Compound & Symmetry & Theory & Polycrystalline transverse sound velocity [km s⁻¹] & Debye temperature (elastic) [K] \\
\hline
Ca2SrBa3O6 & P-62m & rigid-ion Morse (force field) & 2.497 & 319.5 \\
Sn3GeCSi7 & Cm & PET-OMat-S (machine-learned potential) & 2.999 & 358.0 \\